First-principles data

crystal & case & functional & remark & result \\
\hline
LaLuO3 (perovskite) & film with -2% biaxial strain in the (111) plane, P21/c symmetry, pseudocubic frame with a ≤ b ≤ c, single-domain state at constant strain and 0 K & LDA & not checked against measurements & effective dielectric constant perpendicular to the film plane over a ±1 MV/cm field range 28.4; electric-field-induced polarisation normal to the film plane at 1 MV/cm 2.43 μC/cm2; energy stored per unit volume at a through-thickness field of 1 MV/cm 1.23 J/cm³ \\
(110)-stacked superlattice of perovskite-structured SrTiO3 and SrSnO3 & alternating 1 and 1 cation layers, zero stress, P21, pseudocubic a ≤ b, monodomain at 0 K, clamped & r2SCAN+rVV10 with PBEsol's Born charges and ε∞ & this method missed its lab check; omits the quantum motion that keeps real SrTiO3 non-polar & relative permittivity perpendicular to the layers, evaluated between ±1 MV/cm 31.9; out-of-plane ΔP at E = 1 MV/cm 2.73 μC/cm2; Wst (1 MV/cm, E ⊥ layers) 1.36 J/cm³ \\
La/Sc co-doped BaTiO3 perovskite (1 La replacing Ba and 1 Sc replacing Ti per 8 f.u.) & one quasi-random atomic arrangement, lattice vectors frozen at their stress-free values, symmetry R3m, pseudo-cubic axes a, b, c from shortest to longest, one domain at 0 K & r2SCAN+rVV10 with PBEsol's Born charges and ε∞ & this method missed its lab check; the cell is polar, so this may be a frozen ferroelectric's response & dielectric constant along c between fields of ±1 MV/cm 57.2; change in c-axis polarization on applying 1 MV/cm along c with the stiffer polarity 4.11 μC/cm2; energy-storage density W at E = 1 MV/cm (E ∥ c, stiffer polarity) 1.97 J/cm³; induced polarization P_ind at E = 1 MV/cm (along c, softer polarity) 5.85 μC/cm2; dielectric energy storage density at 1 MV/cm along the more polarizable of the +c and −c directions 3.20 J/cm³ \\
PbTiO3 (perovskite) & (111) film, ε∥ = 0% (biaxial), Cm, pc axes a ≤ b ≤ c, single domain at 0 K, clamped & r2SCAN+rVV10 with PBEsol's Born charges and ε∞ & this method missed its lab check; the cell is polar, so this may be a frozen ferroelectric's response & effective dielectric constant perpendicular to the film plane over a ±1 MV/cm field range 187; through-thickness polarization induced by a 1 MV/cm field (polarity with the weaker response) 11.92 μC/cm2; energy-storage density W at 1 MV/cm normal to the film in the stiffer sense 5.36 J/cm³ \\
periodic anatase TiO2/SiO2 (100) heterostructure & 2 and 1 cation planes in turn, stress-free, space group P1, the ideal anatase cell's axes, single domain at 0 K and fixed strain & PBEsol & the same calculation in r2SCAN+rVV10 missed its lab check & relative permittivity perpendicular to the layers, evaluated between ±1 MV/cm 29.0; induced P at 1 MV/cm across the layers, stiffer sense 2.47 μC/cm2; energy density stored at 1 MV/cm normal to the layers, in the stiffer sense 1.23 J/cm³; ΔP(1 MV/cm) normal to the layers, softer sense 2.49 μC/cm2; electrostatic energy density at a field of 1 MV/cm normal to the layers (softer sense) 1.24 J/cm³ \\
rutile-structured TiO2 with B-for-Ti and F-for-O substitutions (1 and 1, respectively, per 16-f.u. supercell) & lowest-energy ordering found, stress-free lattice, symmetry P1, ideal rutile axes chosen so that a ≤ b, single domain, mechanically clamped response at 0 K & PBEsol & the same calculation in r2SCAN+rVV10 missed its lab check; the rutile cell can't hold a distortion that may lower it; the cell is polar, so this may be a frozen ferroelectric's response; undoped rutile TiO2 comes out much too soft & dielectric constant along c between fields of ±1 MV/cm 194; change in c-axis polarization on applying 1 MV/cm along c with the stiffer polarity 16.22 μC/cm2; energy-storage density W at E = 1 MV/cm (E ∥ c, stiffer polarity) 7.40 J/cm³; induced polarization P_ind at E = 1 MV/cm (along c, softer polarity) 17.87 μC/cm2; dielectric energy storage density at 1 MV/cm along the more polarizable of the +c and −c directions 7.99 J/cm³ \\
SrHfO3 perovskite with 1 W on Hf sites and 1 strontium vacancy per 8 f.u. & minimum-energy configuration among those sampled, fully optimized, P1 symmetry, a ≤ b ≤ c in pseudocubic notation, monodomain, clamped-cell response at 0 K & r2SCAN+rVV10 with PBEsol's Born charges and ε∞ & not checked against measurements; the cell is polar, so this may be a frozen ferroelectric's response & dielectric constant along a between fields of ±1 MV/cm 38.9; induced polarization along the a axis at 1 MV/cm for the stiffer field polarity 3.25 μC/cm2; energy storage density at 1 MV/cm along the a axis, in the stiffer sense 1.59 J/cm³; a-axis polarisation induced by a field of 1 MV/cm in the more polarisable sense 3.46 μC/cm2; stored energy density at 1 MV/cm along a (softer field polarity) 1.73 J/cm³ \\
anatase TiO2 supercell of 16 formula units with 1 La substituting for Ti and 1 Cl for O & lowest in energy of the arrangements tried, relaxed to σij = 0, P1 space group, ideal anatase frame with a ≤ b, one domain, fixed-strain response at 0 K & r2SCAN+rVV10 with PBEsol's Born charges and ε∞ & this method missed its lab check; the cell is polar, so this may be a frozen ferroelectric's response & effective dielectric constant along the b axis over a ±1 MV/cm field range 41.8; electric-field-induced polarisation at 1 MV/cm along the stiffer of +b and −b 3.55 μC/cm2; Wst (1 MV/cm, E ∥ b, stiffer sense) 1.75 J/cm³; b-axis polarisation at 1 MV/cm relative to zero field (softer sense) 3.67 μC/cm2; b-axis energy storage density (ESD) at 1 MV/cm in the softer sense 1.83 J/cm³ \\
superlattice of alternating rutile TiO2 and GeO2 layers in the (101) orientation & cation planes per layer: 1/3, stress-free, SG P21/c, axes: ideal rutile, single domain, const. strain, T = 0 K & LDA & the same calculation in r2SCAN+rVV10 missed its lab check; undoped rutile TiO2 comes out much too soft & relative permittivity perpendicular to the layers, evaluated between ±1 MV/cm 18.7; out-of-plane ΔP at E = 1 MV/cm 1.57 μC/cm2; Wst (1 MV/cm, E ⊥ layers) 0.78 J/cm³ \\
TiO2:In (rutile, 2 In_Ti + 1 V_O in 24 f.u.) & lowest-energy ordering found, stress-free lattice, symmetry P1, ideal rutile axes chosen so that a ≤ b, single domain, mechanically clamped response at 0 K & r2SCAN+rVV10 with PBEsol's Born charges and ε∞ & this method missed its lab check; the rutile cell can't hold a distortion that may lower it; the cell is polar, so this may be a frozen ferroelectric's response; undoped rutile TiO2 comes out much too soft & dielectric constant along c between fields of ±1 MV/cm 219; change in c-axis polarization on applying 1 MV/cm along c with the stiffer polarity 18.08 μC/cm2; energy-storage density W at E = 1 MV/cm (E ∥ c, stiffer polarity) 7.85 J/cm³; induced polarization P_ind at E = 1 MV/cm (along c, softer polarity) 20.56 μC/cm2; dielectric energy storage density at 1 MV/cm along the more polarizable of the +c and −c directions 9.18 J/cm³ \\